DFT results

DFT-PBE predicts that a two-dimensional crystal of Nb2Se2STe has a N(E) within ~0.2 eV of EF of 0.853 states/eV per atom.
PET-OMat-S (machine-learned potential) gives Nb5TaN6 in P-6m2, hexagonal an atomic volume of 10.9 Å³/atom.
DFT-r2SCAN predicts that SnGeSi2O8 in C2, monoclinic has a unit cell dimension a of 7.114 Å, a lattice parameter b of 7.090 Å, a c-axis length of 7.184 Å, a volumetric mass density of 3.442 g/cc, a mean nearest-neighbour distance of 1.660 Å and a conventional unit-cell parameter β of 90.12 degrees.
PET-OMat-S (machine-learned potential) predicts that CuAgRh in P3m1, trigonal (remark: without LO-TO splitting) has a highest optical phonon frequency at Γ of 219 cm^-1.